DFT results

With LAK on r2SCAN geometries, we obtain for a Zn atom (bonded to 4 O; 3.45 Å from the defect) at an O vacancy holding one H (charge +1; as H on metal; the missing O was bonded to 1 Ga and 2 Zn; nearest metals Ga at 1.7 Å, Zn at 1.8 Å, Zn at 2.4 Å, Zn at 3.3 Å and Zn at 3.4 Å) in low-density amorphous InGaZnO4 (5.53 g/cm³) (remark: such values missed their lab check; a learned potential made the glass) a quadrupole coupling C_Q of ⁶⁷Zn of 32.8 MHz.